Calculated properties

Crystal & System & Functional & Remark & Thermochemical threshold energy at 0 K [eV] \\
\hline
F-atom loss on electron ionization of gaseous C2F5Cl (products: CF2ClCF2⁺ + F + 2 e⁻) & parent molecule: chloropentafluoroethane & r²SCAN-D4//ωB97X-D3(BJ) & - & 14.08 \\
the gas-phase dissociative ionization e⁻ + NbFCl2 → NbFCl⁺ + Cl + 2 e⁻ & - & PBE0-D3(BJ)//ωB97X-D3(BJ) & not checked against measurements & 12.49 \\
gas-phase dissociative ionization e⁻ + BMe2(NH3) → BMe(NH3) + CH3⁺ + 2 e⁻ & - & B2GP-PLYP-D3(BJ)//ωB97X-D3(BJ) & not checked against measurements & 13.44 \\
ReO⁺ + OH + 2e⁻ channel in electron ionization of gas-phase ReO(OH) & - & B2GP-PLYP-D3(BJ)//ωB97X-D3(BJ) & not checked against measurements; a ground state's spin is unsure & 13.84 \\